DFT results

[DFT-PBEsol] hexagonal InMo3Se3 (#176), (0001)-oriented surface, 9.0 Å thick: mean distance to the nearest neighbour = 2.626 Å, distance between the film's outermost nuclei = 6.872 Å, shortest distance between two atoms = 2.514 Å
[DFT-PBEsol] orthorhombic NbO4Ti (#65), (100)-oriented surface, 13.2 Å thick: mean distance to the nearest neighbour = 1.908 Å, distance between the film's outermost nuclei = 12.79 Å, shortest distance between two atoms = 1.810 Å
[DFT-PBE] monoclinic ordered Ta0.5Nb0.5P (#8), (010)-oriented surface, 6.7 Å thick: mean distance to the nearest neighbour = 2.464 Å, distance between the film's outermost nuclei = 5.298 Å, shortest distance between two atoms = 2.399 Å
[DFT-PBEsol] orthorhombic CoF4Mg (#65), (010)-oriented surface, 13.2 Å thick: mean distance to the nearest neighbour = 1.978 Å, distance between the film's outermost nuclei = 12.64 Å, shortest distance between two atoms = 1.918 Å
[DFT-PBEsol] CoAs2 (P21/c), (010) surface, 8.7 Å film: mean distance to the nearest neighbour = 2.266 Å, distance between the film's outermost nuclei = 7.523 Å, shortest distance between two atoms = 2.205 Å
[DFT-PBEsol] rhombohedral Li2O6SbTa (#148), (11-20)-oriented surface, 10.3 Å thick: mean distance to the nearest neighbour = 1.931 Å, distance between the film's outermost nuclei = 9.596 Å, shortest distance between two atoms = 1.791 Å
[DFT-PBEsol] monoclinic ordered In0.5Ga0.5P0.5As0.5 (#8), (010)-oriented surface, 10.2 Å thick: mean distance to the nearest neighbour = 2.424 Å, distance between the film's outermost nuclei = 8.872 Å, shortest distance between two atoms = 2.323 Å
[DFT-PBEsol] rhombohedral C2SiTa (#160), (11-20)-oriented surface, 4.8 Å thick: mean distance to the nearest neighbour = 1.886 Å, distance between the film's outermost nuclei = 3.364 Å, shortest distance between two atoms = 1.811 Å
[DFT-PBE] hexagonal La2P2TeZn (#187), (11-20)-oriented surface, 6.9 Å thick: mean distance to the nearest neighbour = 2.582 Å, distance between the film's outermost nuclei = 4.532 Å, shortest distance between two atoms = 2.205 Å
[DFT-PBEsol] SnO2 (P3121), (0001) surface, 10.4 Å film: mean distance to the nearest neighbour = 1.939 Å, distance between the film's outermost nuclei = 8.164 Å, shortest distance between two atoms = 1.916 Å
[DFT-r2SCAN] MgPbSeTe (R3m), (11-20) surface, 6.4 Å film: mean distance to the nearest neighbour = 2.733 Å, distance between the film's outermost nuclei = 4.480 Å, shortest distance between two atoms = 2.494 Å
[DFT-PBE] cubic AlInPt (#216), (110)-oriented surface, 6.6 Å thick: mean distance to the nearest neighbour = 2.631 Å, distance between the film's outermost nuclei = 4.941 Å, shortest distance between two atoms = 2.521 Å
[PBE+D3(BJ)] rhombohedral SSeW (#160), sheet, 4-layer: mean distance to the nearest neighbour = 2.454 Å, height between the outermost atoms = 21.95 Å, mean spacing of the layers = 6.228 Å
[DFT-PBEsol] orthorhombic Li7Sn2 (#65), (100)-oriented surface, 9.7 Å thick: mean distance to the nearest neighbour = 2.701 Å, distance between the film's outermost nuclei = 8.420 Å, shortest distance between two atoms = 2.623 Å
[DFT-PBE] γ′-AlCu3, (100)-oriented surface, 4.2 Å thick: mean distance to the nearest neighbour = 2.608 Å, distance between the film's outermost nuclei = 2.173 Å, shortest distance between two atoms = 2.607 Å
[DFT-PBEsol] hexagonal N2TaV (#187), (11-20)-oriented surface, 5.7 Å thick: mean distance to the nearest neighbour = 1.992 Å, distance between the film's outermost nuclei = 4.219 Å, shortest distance between two atoms = 1.906 Å
[DFT-PBE] monoclinic AgCuS2 (#14), (010)-oriented surface, 7.0 Å thick: mean distance to the nearest neighbour = 2.279 Å, distance between the film's outermost nuclei = 4.532 Å, shortest distance between two atoms = 2.215 Å
[DFT-PBEsol] tetragonal CHfN2Ti2 (#139), (110)-oriented surface, 4.4 Å thick: mean distance to the nearest neighbour = 2.082 Å, distance between the film's outermost nuclei = 2.283 Å, shortest distance between two atoms = 2.028 Å
[DFT-PBEsol] trigonal AlAsGaN (#156), (11-20)-oriented surface, 8.8 Å thick: mean distance to the nearest neighbour = 2.028 Å, distance between the film's outermost nuclei = 8.325 Å, shortest distance between two atoms = 1.830 Å
[DFT-PBE] marcasite-type CoTe2, (001)-oriented surface, 5.9 Å thick: mean distance to the nearest neighbour = 2.456 Å, distance between the film's outermost nuclei = 3.892 Å, shortest distance between two atoms = 2.400 Å
[DFT (LDA)] SnSi2CGe2 (Imm2), (100) surface, 3.8 Å film: mean distance to the nearest neighbour = 2.027 Å, distance between the film's outermost nuclei = 2.974 Å, shortest distance between two atoms = 1.795 Å
[DFT-PBE] tetragonal GeMoSi (#107), (110)-oriented surface, 11.6 Å thick: mean distance to the nearest neighbour = 2.580 Å, distance between the film's outermost nuclei = 9.497 Å, shortest distance between two atoms = 2.511 Å
[DFT-PBE] α-Fe, (111)-oriented surface, 9.0 Å thick: mean distance to the nearest neighbour = 2.406 Å, distance between the film's outermost nuclei = 8.048 Å, shortest distance between two atoms = 2.372 Å
[DFT-PBE] tetragonal GeSiW (#107), (110)-oriented surface, 4.6 Å thick: mean distance to the nearest neighbour = 2.541 Å, distance between the film's outermost nuclei = 3.030 Å, shortest distance between two atoms = 2.487 Å